Computed values

Compound & Space group & System & Functional & Total energy per atom referenced to zero strain [meV per atom] & Average in-plane stress (σ$_{xx}$ + σ$_{yy}$)/2 (tensile > 0) [GPa] \\
\hline
GaHg$_{2}$AgTe$_{4}$ & I-42m, no. 121 & +1.2% isotropic strain within the (001) plane & DFT-PBEsol & 1.166 & 0.494 \\
SnSrK$_{2}$S$_{4}$ & I-42m, no. 121 & under biaxial strain of -4.5% in the (001) plane, other dimensions fixed & WC & 21.64 & -3.215 \\